DFT results

With LAK, we obtain for Tl4Pt (Im-3m) (external pressure of 1 GPa) an average DOS within approximately ±0.2 eV of the Fermi level of 0.609 states/eV per atom.
Calculations on NiPdSi2 (Pmn2_1) (under uniaxial strain of -1% in the [001] direction) with DFT (PBEsol) yield an atomic volume of 13.2 Å³/atom.
With DFT (PBEsol), we obtain for Sr2MgTeO6 (P4/mmm) (external pressure of 6 GPa) an atomic volume of 12.3 Å³/atom.
Calculations on HgCd2S2Se (P3m1) (external pressure of 1.5 GPa) with HSE06@PBE yield a theoretical electronic band gap of 1.00 eV.
Calculations on ordered Ge0.75Si0.25O2 (C2) ((001) biaxial strain, ε_∥ = +2%, ε_⊥ = 0) with GLLB-SC yield a direction-averaged hole mass m_h (harmonic mean) of 2.926 m_0.
Calculations on ZnBe3O4 (I-42m) (biaxial ε_∥ = +1%, (001) plane) with DFT (PBE) yield an atomic volume of 8.2 Å³/atom.
With PW91, we obtain for Al4ZrNa (Pm) a theoretical electronic band gap of 0.00 eV.
With DFT (PBEsol), we obtain for ordered Zr0.5Ti0.5Se2 (P-4m2) (external pressure of 4.5 GPa) (remark: doubtful) an average DOS within approximately ±0.2 eV of the Fermi level of 0.145 states/eV per atom.
Calculations on TaNb3C3Si (P3m1) with MACE-MPA-0 (machine-learned potential) (remark: without LO-TO splitting) yield a maximum zone-center phonon frequency (no LO-TO splitting) of 605 cm-1.
With r²SCAN+rVV10, we obtain for CdPbS2 (P-6m2) (lattice parameters set to PbCdSe2 values) a theoretical electronic band gap of 0.00 eV.
With PBEsol+D3(BJ), we obtain for InAg (P4/mmm) (biaxial ε_∥ = +2%, (110) plane) an average DOS within approximately ±0.2 eV of the Fermi level of 0.341 states/eV per atom and an average band velocity magnitude at E_F of 12.16 10⁵ m/s.
With DFT-LDA, we obtain for AlB3N4 (Pmm2) (external pressure of 0.5 GPa) a direction-averaged hole mass m_h (harmonic mean) of 1.154 m_0.